Compound  Symmetry  Case  Theory  Remark  Result
the gas-phase ligand exchange Sn(CH3)4 + SiCl(CH3)3 → Sn(CH3)3Cl + Si(CH3)4  -  -  transition-state theory with Eckart tunneling on r2SCAN-D4//ωB97X-D3(BJ)  not checked against measurements  decadic logarithm of the reaction rate constant in cm³ per molecule per second at 100 °C in the high-pressure limit -42.6; decadic logarithm of the reaction rate constant in cm³ per molecule per second at 200 °C in the high-pressure limit -36.7; decadic logarithm of the reaction rate constant in cm³ per molecule per second at 300 °C in the high-pressure limit -32.9; decadic logarithm of the reaction rate constant in cm³ per molecule per second at 400 °C in the high-pressure limit -30.2
low-cristobalite SiO2(101) with 4.9 single silanol groups per square nanometre  -  reaction O-H* + O-SiCl3* → (O)2SiCl2* + HCl (later ligand exchange; following O-H* + SiCl4 → O-SiCl3* + HCl; the grafted Si is bonded to one O of the surface), 1.63 nm² cell  transition-state theory on r2SCAN+rVV10  this method missed its lab check on barriers  log10 of the rate constant in s⁻¹ at 100 °C -6.7; log10 of the rate constant in s⁻¹ at 200 °C -2.8; log10 of the rate constant in s⁻¹ at 300 °C -0.3; log10 of the rate constant in s⁻¹ at 400 °C 1.4
rutile SnO2  -  oxygen-site carbon, charge +3, spin 1/2, about C1 symmetry, nucleus: Sn with 4 O at 1.96 to 2.12 Å and 1 C at 2.18 Å, 2.18 Å from the atom with the most spin  r2SCAN on HSE06 geometries  this charge is never the stable one; a lower, rearranged state exists  spin-up minus spin-down electron count in the atom's Voronoi cell 0.065 electrons
HfZrO4  Pc  Ta on Hf's site, net spin 0 μB at charge -3 and 1 μB at charge -4  HSE06  such values missed their lab check  Franck–Condon relaxation energy in charge state -3 after a vertical transition from charge state -4 1.17 eV; mean number of phonons emitted (Huang–Rhys factor) on relaxing in charge state -3 from the charge -4 geometry 56; effective vibrational quantum ħΩ at charge -3 along the generalized coordinate Q between charge states -3 and -4 17 meV; effective vibrational quantum ħΩ at charge -4 along the generalized coordinate Q between charge states -3 and -4 13 meV
aqueous cleavage of the Ge-Ge bond of Ge(OH)-Ge at a corner of a ten-atom cage cut from germanium and capped with H, as on a (111) face (a cluster model of germanium) by water  -  3 further explicit waters, in pure water, associative path  LC-ωPBE-D3(BJ)/SMD//B3LYP-D4  this method missed its lab check; in ωB97M-V/SMD it lies below a neighboring minimum, so is no barrier from that side  free energy of TS1 with respect to the isolated reactants at 25 °C (Ge–O formation with 2 H transfers) 136.2 kJ/mol; free energy of the third activated complex (H transfer) relative to the sum of the individual reactant free energies at 25 °C 150.5 kJ/mol; free energy of the H-transfer transition state TS4 relative to the isolated reactants at 25 °C 143.4 kJ/mol
zinc-blende InP  F-43m  P on In's site, net spin 1 μB at charge +1 and 0 μB at charge 0, in a metastable form at charge 0  HSE06  such energies were too low in their lab check  E_abs for electron photoemission to the conduction band from q = 0 (vertical) 0.46 eV; vertical photoluminescence energy for hole capture at charge 0 0.89 eV; vertical optical ionization energy, hole to the valence band, initial charge state +1 1.34 eV
Ga2O3 with an amorphous structure  -  reaction Ga-O + HF → Ga-F + H-O of one molecule with one Ga-O bond, at one 1.84 Å bond picked as typical, with the attacked Ga bonded to 5 O, and the leaving O to 3 Ga at angles of 99° and 129° to the bond  r2SCAN on r2SCAN+rVV10 geometries  barely checked against measurements; a learned potential made the glass; other bonds change too; probably about 0.2 eV too low, to judge by coupled cluster on molecules; the search is unsure in glasses with a metal; the attacked bond doesn't fully break  relative TS energy ΔETS (w.r.t. the gas-phase reactant and guest-free glass) 0.83 eV; activation energy relative to the molecule's lowest-energy state next to the bond 1.41 eV
a free-standing (-111) film of 6 cation layers cut from monoclinic (P21/c) HfO2  -  with 2 H2O taken up on each face, doped with 1 Si for Hf per 44 Å² cell, dopants in the middle layers  r2SCAN+rVV10  not checked against measurements; sensitive to the arrangement of H; the k-mesh can miss a band edge  ionization energy (IE) on the side with the higher vacuum energy 6.42 eV; depth of the valence band maximum below the lower of the two surface vacuum levels 6.36 eV; higher-vacuum-level-side electron affinity 1.82 eV; electron affinity relative to the lower of the film's two vacuum levels 1.76 eV; calculated bandgap energy (counting any surface states) 4.6 eV
amorphous indium gallium zinc oxide with an atomic ratio of In:Ga:Zn = 2:1:3  -  O atom (of those within 4 Å) whose 1s level changes most at interstitial H (charge -1)  r2SCAN  such values missed their lab check; a learned potential made the glass; some sites aren't minima in HSE06; some sites include a lasting rearrangement of the glass; most sites probably have a lower form  absolute value of C_Q(¹⁷O), averaged over 28 sites 3.69 MHz; minimum magnitude of the ¹⁷O quadrupolar coupling constant C_Q over 28 sites 0.91 MHz; 28-site maximum of the magnitude of C_Q = eQV_zz/h for O-17 5.85 MHz; standard deviation (1σ) of the magnitude of the ¹⁷O quadrupolar coupling constant C_Q over 28 sites 1.23 MHz; mean abs(C_Q) of ¹⁷O bonded to 1 Ga and 3 Zn (3 sites) 2.94 MHz; mean abs(C_Q) of ¹⁷O bonded to 2 In and 1 Ga (3 sites) 4.77 MHz
interstitial indium near the interface between amorphous HfO2 and the underlying amorphous InGaZn4O7  -  6.0 Å into the amorphous HfO2 from interface 1, bonded to 6 O at charge +3, bonded to 1 Hf + 3 O at charge +1  HSE06  one site in one model; shallow levels aren't counted  most stable charge state over the full EF range of the a-InGaZn4O7 bandgap 3 e
metathesis reaction IrHF5 + AlH3 → IrH2F4 + AlH2F in the gas phase  -  -  transition-state theory with Eckart tunneling on CCSD(T)//ωB97X-D3(BJ)  not checked against measurements; in ωB97M-V at 300 °C it's limited by collisions, so only an upper bound; needs a change of spin, so may be far slower; overstated, as the saddle lies below the reactants; a path in another spin may be far faster; strong spin-orbit coupling is left out; its basis overbinds saddles with such heavy atoms, so the barrier is probably too low  quartet-channel log₁₀[k_HPL/(cm³ molecule⁻¹ s⁻¹)] at 100 °C -9.4; quartet-channel log₁₀[k_HPL/(cm³ molecule⁻¹ s⁻¹)] at 200 °C -9.3; quartet-channel log₁₀[k_HPL/(cm³ molecule⁻¹ s⁻¹)] at 300 °C -9.3; quartet-channel log₁₀[k_HPL/(cm³ molecule⁻¹ s⁻¹)] at 400 °C -9.2
baddeleyite-type HfO2  -  hafnium-site technetium, charge 0, spin 3/2, about C1 symmetry, nucleus: O with 1 Tc at 2.02 Å and 2 Hf at 2.10 to 2.16 Å, 2.02 Å from the atom with the most spin  HSE06  -  ¹⁷O HFC principal value Aii (lowest in magnitude) 0.04 MHz; principal component of A(¹⁷O) with the second-largest magnitude -5.09 MHz; largest-magnitude principal value of the ¹⁷O hyperfine tensor 5.94 MHz; core-polarisation term of the isotropic ¹⁷O HFCC 2.69 MHz
dissociation of SiH2I2* into SiH2I* and I* on the Si-terminated TaSi2(10-12) surface precovered with 11.8 Si atoms/nm²  -  1.53 nm² cell  rev-vdW-DF2  this method missed its lab check on clean surfaces' barriers  activation barrier relative to the adsorbed reactant 0.32 eV; reverse activation barrier from the separately adsorbed products 1.52 eV; apparent activation barrier, referenced to the gas-phase reactant -0.38 eV
gas-phase ligand exchange Ti(CH3)2Cp2 + AlCl3 → Ti(CH3)2CpCl + AlCpCl2  -  -  ωB97M-V//ωB97X-D3(BJ)  -  Eckart tunneling correction factor for the highest transition state at 100 °C 1; Eckart tunneling correction factor for the highest transition state at 200 °C 1; Eckart tunneling correction factor for the highest transition state at 300 °C 1; Eckart tunneling correction factor for the highest transition state at 400 °C 1
reaction HI* + O* → OH* + I* on Si-terminated ZrSi2(021) (axes c < a < b)  -  -  harmonic transition-state theory on rev-vdW-DF2  this method missed its lab check on barriers  log10 of the forward rate coefficient in s⁻¹ per surface site at 200 °C, for unit coverages of the reactants 9.7; log10 of the forward rate coefficient in s⁻¹ per surface site at 300 °C, for unit coverages of the reactants 10.1; log10 of the forward rate coefficient in s⁻¹ per surface site at 400 °C, for unit coverages of the reactants 10.4; common logarithm of the rate constant of the back reaction in s⁻¹ per site, at 300 °C and unit coverages -0.3
a Ga vacancy near the interface of Al2SiO5 on GaN(0001)  -  3.5 Å into the GaN from interface 1, the Ga face, (0001), of GaN against Al2SiO5, at a site bonded to 4 N  HISS  one site in one model; shallow levels aren't counted; the defect moves or rebonds away from this site; includes a wider rearrangement of the stack  q(EF = E_VBM), GaN 4 e; stable charge state at the CBM of GaN -3 e
amorphous indium gallium zinc oxide with an atomic ratio of In:Ga:Zn = 5:1:6  -  O atom (bonded to 1 In and 2 Zn; 2.90 Å from the defect) at an O vacancy with one H 2.4 Å away (charge -1; as H on metal; the missing O was bonded to 1 In and 2 Zn; the metals nearest to the vacant site are Zn at 1.5 Å, Zn at 1.6 Å, In at 2.4 Å, Zn at 2.8 Å and Zn at 2.9 Å)  HSE06 on r2SCAN geometries  such values missed their lab check; a learned potential made the glass; it may ionize in a larger cell; metals trap two of the electrons, and in HSE06 such forms are almost never as stable as charge +1  ¹⁷O quadrupole coupling C_Q (eQV_zz/h) 4.15 MHz
an As vacancy near the interface of HfO2 on Ga-terminated GaAs(001)  -  7.6 Å into the GaAs from interface 1, the upper cation-terminated (001) face of GaAs against HfO2, at a site bonded to 4 Ga  HISS  one site in one model; one charge is only metastable; includes a wider rearrangement of the stack; the same calculation in HSE06 missed its lab check  (-1/-2) charge transition level above the VBM of GaAs 1.65 eV
the aqueous equilibrium [Cd(C2H3N3)(H2O)5]²⁺ + C2H3N3 ⇌ [Cd(C2H3N3)2(H2O)4]²⁺ + H2O  -  ligand, in any protonation state: 1,2,4-triazole  ωB97M-V/SMD//B3LYP-D4 with 12 explicit outer waters  this method missed its lab check; the method's mean absolute error on like measurements is 2.5 log units  base-10 logarithm of the binding constant K at 25 °C 2.1; standard molar Gibbs energy of reaction at 25 °C -11.9 kJ/mol
loss of one Cl atom from adsorbed MoOCl3 to the Mo(110) surface, leaving MoOCl2* and Cl*, at a silicon precoverage of 10.7 atoms per nm²  -  1.12 nm² cell  harmonic transition-state theory on rev-vdW-DF2  this method missed its lab check on clean surfaces' barriers; may be too fast, as any rise to the separated fragments isn't counted  common logarithm of the reaction probability per molecule striking the surface from the gas at 300 °C 0.0
tetragonal InAlP2  P-4m2  phosphorus-site tin  r2SCAN with HSE06 band edges  this method missed its lab check  (0/+1) level relative to the valence band maximum 0.48 eV; (0/+1) level's depth below the conduction band minimum 1.79 eV; (-1/0) level relative to the valence band maximum 0.98 eV; (-1/0) level's depth below the conduction band minimum 1.29 eV
Se vacancy with added 2 F near the interface of amorphous Al2O3 on monolayer WSe2  -  1.6 Å into the monolayer WSe2 from interface 1  HISS  one site in one model; a metastable level in HSE06; the passivant doesn't stay bonded at the defect; includes a wider rearrangement of the stack; the same calculation in HSE06 missed its lab check  defect level (-1/-2) above the valence band edge of monolayer WSe2 1.72 eV
SiH2I adsorbed on Si-terminated MnP-type RhSi(011) (axes b < a < c) precovered with 4.4 CH2CHCH2 per nm²  -  1.58 nm² cell  rev-vdW-DF2  this method missed its lab check on clean surfaces; the layer rearranges into a higher form than its reference, and a lower one may exist  formation energy (gas-phase references: SiH4, HI, H2) -1.26 eV; ΔE_ads relative to the clean surface (positive = weaker adsorption) 1.05 eV
an antiparallel bilayer of CdI2-type CaBr2 sliding from AbC AcB to AbC BaC stacking  -  sites lettered from the bottom, anions in capitals  r2SCAN+rVV10  -  lattice constant a (taken from the isolated layer and kept fixed) 4.223 Å
dissociation of adsorbed SiH3N(CH3)2 into adsorbed SiH2N(CH3)2 and H on Co/Si-terminated CoSi(100) with 8.5 preadsorbed Cl atoms per nm²  -  1.17 nm² cell  optB88-vdW//rev-vdW-DF2  the same calculation in rev-vdW-DF2 missed its lab check on clean surfaces' barriers; the surface itself rearranges; the layer rearranges into a higher form than its reference, and a lower one may exist; it binds differently on the clean surface  TS energy shift, covered minus clean surface, gas-referenced 2.29 eV
CCHCHCHCO* dissociation into CHCHCHC* and CO* on Pt(111)  -  -  r2SCAN+rVV10//rev-vdW-DF2  not checked against measurements  ΔE_rxn (species adsorbed separately) -0.53 eV
insertion reaction VCl4 + SiF2 → V(SiClF2)Cl3 in the gas phase  -  -  transition-state theory with Eckart tunneling on PW6B95-D3(BJ)//ωB97X-D3(BJ)  the same calculation in ωB97M-V missed its lab check on rates; overstated, as the saddle lies below the reactants; may be far slower at low pressure  decadic logarithm of the reaction rate constant in cm³ per molecule per second at 100 °C in the high-pressure limit -12.8; decadic logarithm of the reaction rate constant in cm³ per molecule per second at 200 °C in the high-pressure limit -13.0; decadic logarithm of the reaction rate constant in cm³ per molecule per second at 300 °C in the high-pressure limit -13.1; decadic logarithm of the reaction rate constant in cm³ per molecule per second at 400 °C in the high-pressure limit -13.2
monoclinic ZrO2  P21/c  zirconium-site manganese, charge +1, spin 2, about C1 symmetry, nucleus: O with 1 Mn at 1.87 Å and 2 Zr at 2.10 Å, 1.87 Å from the atom with the most spin  DD-PBE0 on HSE06 geometries  -  isotropic ¹⁷O HFCC -0.30 MHz; ¹⁷O anisotropic hfi parameter (A∥ − a)/2 3.84 MHz; e²qQ/h for ¹⁷O -4.38 MHz; spin-up minus spin-down electron count in the atom's Voronoi cell 0.005 electrons
loss of H⁺ and H2O from [Sc(HSO4)(H2O)6]²⁺ to give [Sc(SO4)(H2O)5]⁺ in aqueous solution  -  ligand, in any protonation state: sulfate  ωB97M-V/SMD//B3LYP-D4 with no outer waters and a literature proton hydration energy  this method missed its lab check; the method's mean absolute error on like measurements is 4.1 log units  dissociation constant (pKa, 25 °C) -11.1; standard molar Gibbs energy of reaction at 25 °C -63.2 kJ/mol
reactant complex of the gas-phase abstraction Pt(CH3)3Cp + Cl → Pt(CH2)(CH3)2Cp + HCl  -  doublet  ωB97X-D3(BJ)  -  entropy relative to the separated reactants at 298 K and 1 bar -116.3 J/(mol K); length of the extra platinum-chlorine bond connecting the two reaction partners 2.39 Å; Pt-Cl Mayer bond order (extra bond between the reactants) 0.68; net Hirshfeld charge on the first reactant moiety 0.41 e; net spin population on the first reactant fragment 1.00
slab of Pca2_1 Hf0.5Zr0.5O2(111) in contact on both sides with the (111) surface of short-circuited iridium electrodes  -  6 cation planes thick, ordered alloy, fcc Ir strained to fit the film, abrupt single-domain model, polarization counted from cubic fluorite, polarized from bottom to top, with one O vacancy just above cation plane 5 from the bottom (by its place in the cubic fluorite), on a site that is fourfold in the bulk, one per 45 Å², neutral cell, planes counted from the interface that the polarization points away from  r2SCAN+rVV10  not checked against measurements  defect-induced band shift in cation layer 1 with respect to the Fermi level -0.12 eV; defect-induced band shift in cation layer 2 with respect to the Fermi level -0.29 eV; defect-induced band shift in cation layer 3 with respect to the Fermi level -0.53 eV; defect-induced band shift in cation layer 4 with respect to the Fermi level -0.79 eV; defect-induced band shift in cation layer 5 with respect to the Fermi level -0.62 eV; defect-induced band shift in cation layer 6 with respect to the Fermi level -0.30 eV
Langmuir–Hinshelwood step Ni(tmeda)Cl2* + AlI3* → Ni(tmeda)Cl* + AlClI3* on Al-terminated NiAl(100)  -  tmeda: tetramethylethylenediamine  rev-vdW-DF2  this method puts whole depositions too far uphill; an adsorbate has partly split  ΔE_rxn (species adsorbed separately) -0.38 eV